Simulation summary

compound & space group & case & method & remark & surface energy per unit area [J m-2] \\
\hline
NiAgZn4(100) & C2/m & 17.2 Å thick film & PET-OMat-S (machine-learned potential) & - & 0.80 \\
MgZrSb(001) & I4/mmm & 7.4 Å thick film & r2SCAN & - & 0.58 \\
Fe2Ir(100) & C2/m & 12.5 Å thick film & BEEF-vdW & doubtful: it includes the strain energy of another functional's geometry & 2.61 \\
Nb3Si2(101) & P4/mbm & 7.7 Å thick film & SevenNet-l3i5 (machine-learned potential) & - & 2.56 \\